Computed values

SrTm2S4 (No. 62) by r2SCAN shifted to the HSE06 gap -> long-wavelength refractive index 2.33, high-frequency dielectric constant ε_∞ 5.41, real part of the complex refractive index at 589 nm 2.44, birefringence Δn at long wavelengths 0.049, Δn(589 nm) 0.061, photon energy hν at the 1 per micron onset of direct absorption 3.56 eV
Sr6Bi2AsS (No. 14) by r2SCAN+rVV10 -> Bader partial charge averaged over Sr sites 1.36 e, Bader partial charge averaged over Bi sites -2.17 e, Bader partial charge averaged over As sites -2.15 e, Bader partial charge averaged over S sites -1.66 e